Calculated properties

P-on-In substitution close to the interface of a pseudomorphic In0.5Ga0.5As layer on InP(001), interface 1, 6.8 Å into InP, 4×P coordination by HSE06 (remark: one site in one model; this method missed its lab check) -> P-31 Fermi contact hyperfine constant A_iso of the most spin-polarized atom, charge state +1 795.4 MHz